RPBE//r²SCAN+rVV10 predicts that the reaction Al(iBu)3 → AlC8H18* + C4H8* + H* (in which further bonds part too; Al(iBu)3 = triisobutylaluminium) on bare Cu(111) (1.48 nm² cell) (remark: r2SCAN+rVV10 missed its lab check on barriers; a lower path may exist) has an E_a from the adsorbed state of 0.99 eV and a transition-state energy relative to the separated reactants of 2.02 eV.
rev-vdW-DF2//r²SCAN+rVV10 gives the reaction [C6H6N]* + Mo(CO)6 → [C6H6N]Mo(CO)5* + CO at a full inhibitor layer of aniline (bound by aniline → C6H6N* + ½ H2; 4.5 per nm²), less one molecule per cell, on bare TiN(100) (1.78 nm² cell) (remark: not checked against measurements; its electronic state is in doubt) an E_a from the adsorbed state of 1.64 eV.
HSE06-D3(BJ)//r²SCAN+rVV10 predicts that the reaction Ge-H* + SiHCl3 → Ge-SiHCl2* + HCl on H-passivated Ge(100)-2×1 with each dimer atom bonded to one H (1.28 nm² surface unit cell) (remark: r2SCAN+rVV10 missed its lab check on barriers) has an E_a from the adsorbed state of 1.72 eV and a transition-state energy relative to the separated reactants of 1.25 eV.
r²SCAN+rVV10 predicts that the reaction Ru(dmbd)(CO)3 → Ru(dmbd)(CO)2* + CO* (Ru(dmbd)(CO)3 = tricarbonyl(2,3-dimethylbutadiene)ruthenium) on bare WC(0001), ending in W (0.88 nm² cell) (remark: this method missed its lab check on barriers; a lower path may exist; other bonds change too) has an E_a from the adsorbed state of 0.84 eV and a transition-state energy relative to the separated reactants of -4.78 eV.